## IrAl (space group Pm-3m), Rh on Al's site
r2SCAN meta-GGA results
Bader charge of Rh: -0.21 e
magnetic moment of Rh: 0.31 μB
relaxation volume: 2.8 Å³
shortest Rh-Ir distance: 2.66 Å
shortest Rh-Al distance: 2.94 Å

## In-Ga-Zn oxide (amorphous, 1:3:2 metal atomic ratio), O atom (bonded to 2 In and 1 Ga; 3.01 Å from the defect) at interstitial H (charge -1; as H on metal; nearest metals Zn at 1.8 Å, In at 2.0 Å, Zn at 2.0 Å, Ga at 3.1 Å and Zn at 3.6 Å)
r2SCAN meta-GGA results
remark: not checked against measurements; a learned potential made the glass; usually not the lowest form at this charge; includes a lasting rearrangement of the glass; without the cell's charged background, about 0.2 eV higher per unit of positive charge; with the core hole its sign may differ
initial-state O 1s binding-energy shift (relative to its element's mean in the defect-free film): 0.13 eV
initial-state O 1s binding-energy shift (relative to the same atom without the defect): 0.11 eV

## hydroxylated m-HfO₂(1̄11) slab carrying 2.3 terminal OH and 2.3 bridging OH groups per square nanometre, reaction O-H* + O-SiCl3* → (O)2SiCl2* + HCl (later ligand exchange; following O-H* + SiCl4 → O-SiCl3* + HCl; the grafted Si is bonded to two O of the surface), periodic cell with a 1.31 nm² cross section
RPBE//r²SCAN+rVV10 results
remark: not checked against measurements
reaction energy (to the separated products, at the best site found): -0.07 eV

## Br substituted for one N atom in the top plane of the N-terminated ε-TaN(101̄1) surface, Br moves off-site on relaxation
BEEF-vdW on rescaled rev-vdW-DF2 geometries results
remark: the same calculation in rev-vdW-DF2 missed its lab check on pure metals
substitution energy (Br taken from gaseous HBr minus ½ H2, N returned to gaseous NH3 minus 3/2 H2): -0.21 eV
segregation energy (from the like site 4.8 Å deep, negative if this site is favored): -7.86 eV

## W(CH₃)₃F₃ + Al(CH₃)₃ → W(CH₃)₄F₂ + Al(CH₃)₂F ligand-exchange transition state in the gas phase, elementary reaction 1 of 2 in the spin-singlet route
ωB97X-D3(BJ) results
Al-F distance (bond that the reaction forms): 1.88 Å
Al-F Mayer bond order (bond that the reaction forms): 0.44

## bond scission in SiH₃CH₃* giving CH₃* and SiH₃* on the Si-terminated (111) facet of NiSi₂ bearing 15.6 Si adatoms per nm², simulation cell of 1.15 nm² in the surface plane
optB88-vdW//rev-vdW-DF2 results
remark: the same calculation in rev-vdW-DF2 missed its lab check on clean surfaces' barriers; it binds differently on the clean surface
energy of the transition state less that on the clean surface, both relative to the gas: 0.17 eV

## CaAg₂ (space group Imma, #74)
r2SCAN meta-GGA results
remark: not checked against measurements
Fermi surface area summed over both spins: 20.1 Å⁻²
mean Fermi velocity: 8.61 ×10⁵ m/s
density of states at the Fermi level: 0.345 states/(eV atom)

## amorphous La2O3, reaction La-O + H2 → La-H + H-O of one molecule with one La-O bond, lowest found in a search over such bonds
r²SCAN on r²SCAN+rVV10 geometries results
remark: the same calculation in r2SCAN+rVV10 missed its lab check on reaction energies; a learned potential made the glass; the search is unsure in glasses with a metal; the attacked bond doesn't fully break
reaction energy (from the free gas and the empty glass, negative if favourable): -0.70 eV

## cleavage of AlCl₃F* into AlCl₃* + F* on a D0₂₃ ZrAl₃(110) slab terminated by Al
RPBE//rev-vdW-DF2 results
remark: this method puts whole depositions too far uphill
reaction energy (each species adsorbed separately): -0.30 eV

## oxygen interstitial (O_i) in the vicinity of the monolayer MoS₂/a-HfO₂ interface, 0.4 Å into the monolayer MoS2 from interface 1, bonded to 3 Hf at charge +1, bonded to 3 Hf at charge -2
HSE06+D3(BJ) results
remark: one site in one model; a metastable level; its depth differs with its charge; this method missed its lab check; includes rebonding
vertical level above valence band of monolayer MoS2 (charge -1 to -2): 2.24 eV
relaxation energy after the vertical transition (charge -1 to -2): 1.56 eV
mass-weighted displacement ΔQ between the charge states (-1/-2): 8.6 amu^½ Å

## cyclo[CH₂CH₂CH₂CH₂CH₂CH]_ads → cyclo[CH₂CH₂CH₂CH₂CHCH]_ads + H_ads at the platinum (111) surface
RPBE//rev-vdW-DF2 results
activation barrier from the adsorbed reactant: 0.66 eV

## Si(111) with a full top-site F termination (one F per top Si atom) after adsorbing 3.5 F per nm², reaction 1/2 F2(g) → F(surface), lateral cell area of 1.15 nm²
RPBE//r²SCAN+rVV10 results
remark: r2SCAN+rVV10 missed its lab check on metals; a rebuilt layer, which a real surface needn't reach
mean reaction energy (from zero up to this coverage): -3.38 eV
mean reaction energy (from 1.7 per nm² up to this coverage): -3.92 eV

## amorphous Ga-Zn oxide (Ga:Zn = 5:1), Zn atom (neighbours O at 1.93, 1.95 and 1.97 Å; H at 1.64 Å; nearest metal Ga at 2.92 Å; 1.64 Å from the defect) at an O vacancy with one H 2.2 Å away (charge -1; as H on metal; the missing O was bonded to 2 Ga and 1 Zn; the metals nearest to the vacant site are Ga at 1.4 Å, Ga at 1.6 Å, Zn at 2.4 Å, Ga at 2.7 Å and Zn at 3.1 Å)
HSE06 on r²SCAN geometries results
remark: such values missed their lab check; a learned potential made the glass; metals trap two of the electrons
quadrupole coupling C_Q of ⁶⁷Zn: -14.1 MHz
field-gradient asymmetry η: 0.55

## short-circuited metal-insulator-metal stack (metal: Pt(111), insulator: wurtzite AlN(0001)), 8 cation planes thick, fcc Pt strained to fit the film, abrupt single-domain model, with 1 N added for each outermost cation at its top interface, polarized away from the top interface
TASK on r²SCAN+rVV10 geometries results
remark: not checked against measurements; an electrode reconstructed; an electrode reconstructed in the reference capacitor
shift of the top interface's electron barrier from the stoichiometric interface's: 0.60 eV

## α-cristobalite SiO2(101) with 4.9 single silanols per nm², reaction O-SiH2(NEt2)* + H2O → O-SiH(NEt2)(OH)* + H2 (co-reactant's ligand exchange; following O-H* + SiH2(NEt2)2 → O-SiH2(NEt2)* + HNEt2; the grafted Si is bonded to one O of the surface), 1.63 nm² cell
transition-state theory on HSE06-D3(BJ)//r²SCAN+rVV10 with a CCSD(T) cluster correction results
remark: r2SCAN+rVV10 missed its lab check on barriers; a higher saddle may lie on the way
log10 of the rate of crossing the barrier in s⁻¹ (from the gas at 1 Torr, per free site, 100 °C): -13.6
log10 of the rate of crossing the barrier in s⁻¹ (from the gas at 1 Torr, per free site, 200 °C): -10.6
log10 of the rate of crossing the barrier in s⁻¹ (from the gas at 1 Torr, per free site, 300 °C): -8.6
log10 of the rate of crossing the barrier in s⁻¹ (from the gas at 1 Torr, per free site, 400 °C): -7.2
log10 of the rate constant of crossing the barrier in s⁻¹ (from the adsorbed state, 100 °C): -11.5
log10 of the rate constant of crossing the barrier in s⁻¹ (from the adsorbed state, 200 °C): -6.7

## m-phase HfO₂(010) film between TiN(001) contacts with 3.7 added oxygen atoms per square nanometer, N atom (bonded to 5 Ti at 2.04 to 2.10 Å; 2.3 Å from the defect's centre; 2.2 Å into the electrode from the electrode's outer plane) at a Ti vacancy (in the electrode's outer plane) in a stack
r2SCAN meta-GGA results
remark: one small model of the interface; includes a wider rearrangement of the stack; atoms move off their sites
Bader charge of N (ground state): -1.69 e

## the aqueous cleavage of the Ge-Ge bond of Ge(OH)-Ge at a corner of a ten-atom cage cut from germanium and capped with H, as on a (111) face (a cluster model of germanium) by water, 3 further explicit waters, in pure water, associative path
ωB97M-V/SMD//B3LYP-D4 results
remark: this method missed its lab check
Gibbs energy of the reactant complex relative to the separated reactants (25 °C): 10.7 kJ/mol
Gibbs energy of the first intermediate relative to the separated reactants (adduct, 25 °C): 136.3 kJ/mol
Gibbs energy of the second intermediate relative to the separated reactants (with the bond broken and a new group on the center, 25 °C): 139.5 kJ/mol
Gibbs energy of the third intermediate relative to the separated reactants (with the bond broken and a new group on the center, 25 °C): 136.0 kJ/mol
Gibbs energy of the product complex relative to the separated reactants (25 °C): 21.6 kJ/mol

## P-for-Ti substitutional defect at the coincidence heterointerface between C54 TiSi₂(001) and two stacked graphene sheets, substituting for Ti 1.4 Å from the interface plane, one solute atom per 0.59 nm², matched at 1:4 surface cells, rotated by 0.1°, graphene strained by -2.8% and -3.4%, with a the shortest axis and c the longest
r²SCAN+rVV10 results
remark: not checked against measurements; an idealized interface, with no sites tried inside the graphene
segregation energy from a substitutional site in bulk TiSi2 (negative if bound): -2.59 eV

## amorphous In-Ga oxide (In:Ga = 1:2), In atom (bonded to 6 O; 3.50 Å from the defect) at an O vacancy holding one H (charge -1; as H on metal; the missing O was bonded to 3 Ga; nearest metals Ga at 2.0 Å, Ga at 2.0 Å, Ga at 2.6 Å, In at 3.2 Å and Ga at 3.3 Å)
LAK on r²SCAN geometries results
remark: such values missed their lab check, which had only other elements; a learned potential made the glass; metals trap two of the electrons, and in HSE06 such forms are almost never as stable as charge +1; the sign means little, as η is near 1
quadrupole coupling C_Q of ¹¹⁵In: -276 MHz

## In-Ga-Zn oxide (amorphous, 3:2:1 metal atomic ratio), O atom (bonded to 2 In, 1 Ga and 1 Zn at 1.88 to 2.44 Å), defect-free quenched configuration #5
r2SCAN meta-GGA results
remark: such values missed their lab check; a learned potential made the glass
quadrupole coupling C_Q of ¹⁷O: -3.47 MHz
field-gradient asymmetry η: 0.81

## free sheet of graphene, one impact of a neutral 15 eV Ar atom, incident along the normal, on a line that passes 1.10 Å from C at the top and 1.11 Å from C at the top, slab at 0 K, at the moment of the greatest force on the projectile
r²SCAN molecular dynamics results
remark: one trajectory, not a mean
force on the projectile: 19.7 eV/Å
distance from the projectile to the nearest C atom: 2.00 Å
depth of the projectile (below the host's highest atom, negative above it): -1.34 Å
kinetic energy of the projectile: 2.74 eV

## Si-for-Ta substitution in amorphous Ir₄₅Ta₅₅, mean of the per-site values
PBEsol on r²SCAN geometries results
remark: not checked against measurements; a learned potential made the glass; only 2 sites gave a value
substitution energy (against bulk Si and bulk Ta): -0.85 eV

## the reactant complex of the gas-phase ligand exchange W((CH3)3CN)2(N(CH3)2)2 + BH3 → WH((CH3)3CN)2(N(CH3)2) + BH2N(CH3)2, singlet
ωB97M-V//ωB97X-D3(BJ) results
remark: not checked against measurements
enthalpy at 298 K relative to the separated reactants: -164.8 kJ/mol

## amorphous In-Ga-Zn oxide (In:Ga:Zn = 4:1:1), In atom (bonded to 5 O; 2.87 Å from the defect) at interstitial H (charge +1; as a hydroxyl; nearest metals Zn at 2.4 Å, Ga at 2.5 Å, In at 2.6 Å, In at 2.8 Å and In at 2.9 Å)
r2SCAN meta-GGA results
remark: such values missed their lab check, which had only other elements; a learned potential made the glass
quadrupole coupling C_Q of ¹¹⁵In: 104 MHz
field-gradient asymmetry η: 0.66